DFT results

GaIr₂Sr₂Zn in Ibam, orthorhombic / DFT-r2SCAN / resistivity times mean free path along worst axis: 132 ×10⁻¹⁶ Ω m²
AgGa₈Pd₂ in C2/m, monoclinic / DFT-r2SCAN / interband ε2 (3 eV): 13 / interband ε2 (5 eV): 4.7
C12H20BPSi in P21 / r2SCAN with spin–orbit coupling / valence spin splitting: 0.00 meV / conduction spin splitting: 0.00 meV
GaTa₄Te₈ in F-43m, cubic / DFT-HSE06 / theoretical band gap: 0.00 eV
BaCa₂F₆ in C2/m, monoclinic / DFT-r2SCAN / mean Bader charge (Ba): 1.74 e / mean Bader charge (Ca): 1.67 e / mean Bader charge (F): -0.85 e
Hf₆Rh₅V in Pmmn, orthorhombic / DFT-r2SCAN / sizes of spin moments (with spin-orbit coupling, V): 2.13 μB / net spin moment (with spin-orbit coupling): 2.65 μB per formula unit
Br₈H₂RbU in P-1, triclinic / r2SCAN+rVV10 / nearest neighbours (H–Br): 1.44 Å / nearest neighbours (U–Br): 2.67 Å / nearest neighbours (Rb–Br): 3.38 Å
H₃KS₂ in Cmc2₁, orthorhombic / r2SCAN+rVV10 / hole mass (along c): 1.7 m_e / hole mass (along a): 3.2 m_e
CNi₂RuZn in P4/mmm, tetragonal / DFT-r2SCAN / states at the Fermi level: 0.16 per eV per atom
As₄Mn₃Rh in P2/m, monoclinic / DFT-r2SCAN (remark: metallic, and in good metals electrons carry most of the heat) / bulk over shear modulus: 2.06 / longitudinal sound speed: 4.67 km/s / transverse sound speed: 2.53 km/s / mean sound speed: 2.83 km/s / Debye temperature: 325 K / minimum lattice thermal conductivity: 0.81 W/(m K)
FeNi₅Pt₂ in I4/mmm, tetragonal / DFT-r2SCAN / plasma frequency: 5.73 eV / rms Fermi velocity: 4.39 ×10⁵ m/s / resistivity times mean free path: 8.66 ×10⁻¹⁶ Ω m² / lowest plasma frequency: 5.03 eV / highest plasma frequency: 6.05 eV / resistivity times mean free path along best axis: 7.43 ×10⁻¹⁶ Ω m²
ordered AlSI₀.₅Cl₀.₅ in Cm, monoclinic / r2SCAN+rVV10 / distance to the next valence band: 1.08 eV
KZnBP2O8 in C2/c / DFT-r2SCAN / elastic constant (C46): 3.0 GPa
AlAuSc₂ in Amm2, orthorhombic / DFT-r2SCAN / states at the Fermi level per eV per atom of its element (Sc 3d): 0.83 / states at the Fermi level per eV per atom of its element (Au 5d): 0.075 / states at the Fermi level per eV per atom of its element (Al 3p): 0.32
Ca₂Ga₃PdPt₄ in P-4m2, tetragonal / DFT-r2SCAN / permittivity at 633 nm (ε1): -5.6 / permittivity at 633 nm (ε2): 17
BaAgF4 in C2/c / DFT-r2SCAN / effective density of valence states at 300 K: 2.1e+20 per cm³ / distance to the next valence band of its spin: 0.05 eV / distance to the valence top of the other spin: 0.83 eV
Rb3Mo2Br9 in P63/mmc / r2SCAN+U+rVV10 / nearest neighbours (Mo–Br): 2.56 Å / nearest neighbours (Rb–Br): 3.58 Å
F₈GaIn₂ in C2/m, monoclinic / DFT-r2SCAN / quadrupole coupling size (Ga): 23.9 MHz / highest NQR line (Ga): 12.0 MHz
ordered CaZr₀.₅Ti₀.₅SiO₅ in P-1, triclinic / DFT-r2SCAN / energy above hull: 10 meV/atom / cohesive energy: 6.64 eV/atom / density: 3.73 g/cm³
InScSn in Cmcm, orthorhombic, 119Sn Mössbauer parameters / DFT-r2SCAN / isomer shift against CaSnO3 or SnO2 (Sn): 2.07 mm/s / quadrupole splitting (Sn): -1.67 mm/s / field gradient Vzz (Sn): 19.0 ×10²¹ V/m² / field gradient's asymmetry (Sn): 0.62
Ir₂Sr₂Zn in Immm, orthorhombic / DFT-r2SCAN / interband ε2 (0.5 eV): 29 / interband ε2 (0.75 eV): 23 / interband ε2 (1 eV): 18 / interband ε2 (1.25 eV): 17 / interband ε2 (1.5 eV): 15 / interband ε2 (2 eV): 15
FeNiSi₄ in R-3m, rhombohedral / DFT-r2SCAN / volume: 12.7 Å³ per atom
MgO₆RuSb in P4₂nm, tetragonal / DFT-r2SCAN / electrons per atom (filled shells, Ru 4d): 5.5 / band centre from the valence band top (filled shells, Ru 4d): -4.23 eV / electrons per atom (filled shells, Sb 5s): 0.7 / band centre from the valence band top (filled shells, Sb 5s): -8.62 eV / electrons per atom (filled shells, Sb 5p): 1.0 / band centre from the valence band top (filled shells, Sb 5p): -5.32 eV
Ca₂MoNi₃P₄ in P-4m2, tetragonal / DFT-r2SCAN / energy of formation: -0.85 eV per atom